BaCaMg4Au6 [I4/mmm] by WC → calculated energy gap 0.00 eV
CaYS2, (110) thin film, about 11 Å thick ({100} on the underlying cubic axes), with Sr for the outermost Ca by r2SCAN → electronic density of states near the Fermi level (within about 0.2 eV) 0.288 states/eV per atom
ilmenite-type ZnSiO3 [R-3], (11-20) surface, 4.8 Å film by LDA → calculated energy gap 2.74 eV
WPt6In [P4/mmm], neutral Pt-on-W antisite, 32-atom cell by PBEsol → electronic density of states near the Fermi level (within about 0.4 eV) 0.612 states/eV per atom
ordered SrMg0.5Zn0.5(110) surface [P4/mmm], 11.0 Å film by rMS-RPBEl → calculated energy gap 0.00 eV
LiCNS(010) surface [Pnma], 9.1 Å film by HSE06 → nearest-neighbor distance averaged over all atoms 1.501 Å, slab thickness d between the centres of the outermost atoms 8.013 Å, minimum interatomic distance 1.167 Å
MgO [Ibam], nitrogen incorporated on the oxygen sublattice (N_O) (site 1 of 3), 1 in 24 by r2SCAN → M_tot per cell 1 μB, highest spin magnetic moment among all atomic sites 0.668 μB
ordered Sn0.375Si0.125Ge0.5 [Amm2], neutral germanium vacancy defect (Vac_Ge) (site 3 of 3), 32-atom cell by r2SCAN → mean outward relaxation of the nearest neighbours around the defect -0.661 Å, maximum host-atom displacement 2.539 Å
La2Pt3InGa4 [C222], lead incorporated on the gallium sublattice (Pb_Ga) (site 1 of 3), 1 in 12 by r2SCAN → cell parameter a 6.205 Å, b lattice parameter 6.197 Å, cell parameter along the c axis 10.76 Å, doped-site bond distance d_avg, averaged over the 4 nearest neighbours 2.730 Å, volume change per atom 1.907 %
Mg6Pt2Ag(10-10) surface [P-3m1], 11.9 Å film by HSE06 → electron work function 3.73 eV
Hf2TaTe6 [C2/m], sheet, 2 layers by BEEF-vdW → electron work function 4.80 eV
RbLi2F3 [I4/mmm], (100) surface, 7.7 Å film by r2SCAN+D3(BJ)-ATM → surface energy σ 0.59 J m⁻²